First-principles data

LAK + Landauer transport run on Ti impurity at the hcp Ru (10-12)[1-210] symmetric tilt GB, substitutional at Ru site, 2.92 solute atoms/nm² (remark: the same calculation in r2SCAN missed its lab check on pure metals' clean boundaries; may not be converged) finished: specific resistance added to the clean boundary's = 0.020 fΩ m², specific resistance = 0.570 fΩ m², mean electron reflection probability = 49.9 %, Landauer conductance per area = 0.8750 ×10¹⁵ S/m²